First-principles data

Compound; System; Theory; Remark; Result
amorphous In-Ga-Zn oxide (In:Ga:Zn = 4:2:3); "O atom (bonded to 2 In and 2 Zn; 3.55 Å from the defect) at an O vacancy holding two H (charge 0; as two H on metals; the missing O was bonded to 1 In, 1 Ga and 2 Zn; nearest metals Ga at 1.6 Å, Zn at 1.9 Å, In at 2.5 Å, Zn at 2.7 Å and Zn at 3.4 Å)"; r²SCAN; "such values missed their lab check; a learned potential made the glass"; "¹⁷O quadrupole coupling C_Q (eQV_zz/h) 1.97 MHz; quadrupole asymmetry parameter η 0.88"
amorphous In-Ga oxide (In:Ga = 2:1); O atom (bonded to 3 In and 1 Ga at 1.96 to 2.41 Å), defect-free, quenched sample 7; HSE06 on r2SCAN geometries; "such values missed their lab check; a learned potential made the glass"; ¹⁷O quadrupole coupling C_Q (eQV_zz/h) 2.04 MHz
amorphous In-Ga oxide (In:Ga = 1:2); "O atom (bonded to 3 Ga; 1.62 Å from the defect) at an O vacancy holding two H (charge +2; as one H on metal and a hydroxyl; the missing O was bonded to 2 In and 1 Ga; nearest metals Ga at 1.9 Å, In at 2.3 Å, In at 2.4 Å, In at 3.4 Å and Ga at 3.5 Å)"; r²SCAN; "such values missed their lab check; a learned potential made the glass; includes a lasting rearrangement of the glass"; "¹⁷O quadrupole coupling C_Q (eQV_zz/h) 3.52 MHz; quadrupole asymmetry parameter η 0.74"
a-Ga-Zn-O (cation ratio Ga:Zn = 1:1); "O atom (bonded to 1 Ga and 2 Zn; 3.46 Å from the defect) at an O vacancy holding one H (charge +1; as H on metal; the missing O was bonded to 2 Ga and 2 Zn; nearest metals Ga at 1.8 Å, Ga at 2.1 Å, Zn at 2.4 Å, Zn at 2.4 Å and Zn at 3.5 Å)"; LAK on r2SCAN geometries; "such values missed their lab check; a learned potential made the glass"; ¹⁷O quadrupole coupling C_Q (eQV_zz/h) 4.75 MHz